Calculated properties

With HSE06, we obtain for Ir4Co [I4/m, #87] a volume of 13.7 Å³ per atom.

Calculations on KNaNb2O6 [R3m, #160] with r2SCAN+D3(BJ)-ATM (remark: doubtful) yield a hole mass (harmonic mean over directions) of 1.607 m_e.

Calculations on Si2GeSn [P3m1, #156] with PBEsol yield a computed band gap of 0.00 eV.

With BEEF-vdW, we obtain for CdWN2 [P6_3mc, #186] a volume of 12.6 Å³ per atom.

Calculations on CrAlS3 [Cmc2_1, #36] with PBEsol+SOC yield a magnetic moment of 0.60 μB per atom.

Calculations on MgYPt2 [Fm-3m] with r²SCAN yield a density of 11.18 g/cm³, a mean distance to the nearest neighbour of 2.896 Å, a lattice constant a of 6.688 Å and a mean distance from the Pt site to its 8 nearest neighbours of 2.896 Å.

Calculations on Ga2TeSe [P-6m2, #187] (+2.4% uniaxial strain along [11-20], other dimensions held) with r2SCAN+D3(BJ) yield a lowest optical phonon at the zone centre (negative if imaginary) of 16.43 cm⁻¹.

With GW (G0W0 from PBE), we obtain for RbMgAgTe2 [I-4m2, #119] a computed band gap of 2.39 eV.